With PBEsol, we obtain for Sn2GeSi5 (space group P-42m) a lowest q = 0 optical phonon frequency ν_opt (minus sign if imaginary) of 68.01 1/cm.
With SevenNet-l3i5 (machine-learned potential), we obtain for a sheet of TaS2 a lowest q = 0 optical phonon frequency ν_opt (minus sign if imaginary) of 139.2 1/cm.
Calculations on NbMoN₂ (space group No. 187) (at a pressure of 2.5 GPa) with MACE-MPA-0 (machine-learned potential) yield a lowest q = 0 optical phonon frequency ν_opt (minus sign if imaginary) of 177.6 1/cm.
Calculations on WO3 (space group Pm-3m) (-1% uniaxial strain along [110]) with PET-OMAD-S (machine-learned potential) yield a lowest q = 0 optical phonon frequency ν_opt (minus sign if imaginary) of -199.6 1/cm.
With WC, we obtain for a nanosheet of C (biaxial in-plane strain ε = -0.8%) a lowest q = 0 optical phonon frequency ν_opt (minus sign if imaginary) of 875.2 1/cm.
With GFN1-xTB (tight binding), we obtain for GeBi2Te4 (space group R-3m) a lowest q = 0 optical phonon frequency ν_opt (minus sign if imaginary) of -149.9 1/cm.
With MACE-MPA-0 (machine-learned potential), we obtain for Co2Au3 (space group R-3m) a lowest q = 0 optical phonon frequency ν_opt (minus sign if imaginary) of 38.95 1/cm.
Calculations on C40 CrSi₂ (under uniaxial strain of +1.2% in the [0001] direction) with PET-OMat-S+D3(BJ) (machine-learned potential) yield a lowest q = 0 optical phonon frequency ν_opt (minus sign if imaginary) of 215.8 1/cm.
Calculations on HfSn₃O₈ (space group No. 12) (constrained to the HfTi₃O₈ lattice) with SevenNet-l3i5 (machine-learned potential) yield a lowest q = 0 optical phonon frequency ν_opt (minus sign if imaginary) of 92.75 1/cm.
With PBE, we obtain for alpha-As a lowest q = 0 optical phonon frequency ν_opt (minus sign if imaginary) of 178.9 1/cm.
With PBE, we obtain for LuNaSSe (space group No. 109) a lowest q = 0 optical phonon frequency ν_opt (minus sign if imaginary) of 53.23 1/cm, a mean clamped-ion dielectric constant of 6.090 and an orientationally averaged refractive index in the long-wavelength limit of 2.468.
Calculations on ordered Sc₀.₅In₀.₅N (space group No. 123) with LAK yield a lowest q = 0 optical phonon frequency ν_opt (minus sign if imaginary) of 133.9 1/cm.
Calculations on 2H-AlP (at a pressure of 8 GPa) with LDA yield a lowest q = 0 optical phonon frequency ν_opt (minus sign if imaginary) of 82.07 1/cm, a mean clamped-ion dielectric constant of 8.407, an orientationally averaged refractive index in the long-wavelength limit of 2.900 and a birefringence n∥ − n⊥ relative to the optic axis of 0.068. As measured, AlP (F-43m) at ambient pressure has an electronic permittivity of 7.54 and a refractive index of 2.95 (at the band-gap energy).
With PET-OMat-S (machine-learned potential), we obtain for ordered AgGa₁.₇₅Al₀.₂₅ (space group No. 38) a lowest q = 0 optical phonon frequency ν_opt (minus sign if imaginary) of 27.34 1/cm.
Calculations on ordered PbZr₀.₅Hf₀.₅O₃ (space group No. 8) with SevenNet-l3i5 (machine-learned potential) yield a lowest q = 0 optical phonon frequency ν_opt (minus sign if imaginary) of 31.89 1/cm.
Calculations on wurtzite CuH (under biaxial strain of +1% in the (101̄0) plane) with PBE yield a lowest q = 0 optical phonon frequency ν_opt (minus sign if imaginary) of 84.67 1/cm.